Compound  Symmetry  Method  Remark  Result  lab value
I-43d Sc4C3(110)/P4/nmm LaOF(100) interface  -  r2SCAN+rVV10  -  work of separation 1.80 J/m²; shortest distance across 1.97 Å; interface dipole 0.401 eV  -
P4/nmm WO3(001) on Pbcn Rh2O3(100)  -  r2SCAN+rVV10  -  work of separation 1.04 J/m²; shortest distance across 1.95 Å; interface dipole 1.41 eV  -
orthorhombic CuGe  Imma  r2SCAN  -  formation energy 0.1 eV/atom  -
P4/mmm MnPt(001) on I4/mmm HfH2(101)  -  r2SCAN+rVV10  -  work of separation 3.69 J/m²; shortest distance across 2.45 Å; contact potential 1.38 eV  -
P-3m1 NiTe2(0001) on R3m InSe(0001)  -  r2SCAN+rVV10 with HSE06 band edges  this method failed a lab check: a barrier's change between two metals on one substrate  electron barrier 0.0907 eV; hole barrier 1.03 eV  -
GaN/a-BO1.09N0.27 interface  -  r2SCAN  a learned potential made the glass  insulator density 1.68 g/cm³; insulator's optical permittivity 2.23  -
film of P6_3mc MoN(10-10) on Pm-3m KZnF3(100)  -  r2SCAN+rVV10 with HSE06 band edges  this method failed a lab check: a barrier's change between two metals on one substrate  electron barrier 1.55 eV; hole barrier 4.82 eV  -
C2/m Ga2O3(100) on Pbca PdSe2(001)  -  r2SCAN+rVV10  -  work of separation 0.464 J/m²; shortest distance across 2.88 Å; interface dipole 0.238 eV  -
GaN/a-Al0.5Sn0.5O1.5N0.17 interface  -  r2SCAN  a learned potential made the glass  insulator density 4.80 g/cm³  -
alpha-WSi2  -  r2SCAN  -  formation energy -0.3 eV/atom  formation enthalpy -91.8 kJ/mol
GaAs/In0.375Al0.125Ga0.5As0.5625P0.4375 heterojunction on GaAs(001)  -  HSE06+SOC  -  electron barrier from the first layer into the second 0.0656 eV; hole barrier from the first layer into the second 0.159 eV; calculated first layer's gap 1.30 eV; calculated second layer's gap 1.53 eV  -
P4/mmm PdHg(101)/Pbca HfO2(010) interface  -  r2SCAN+rVV10  -  shortest distance across 2.20 Å; interface dipole 0.0985 eV  -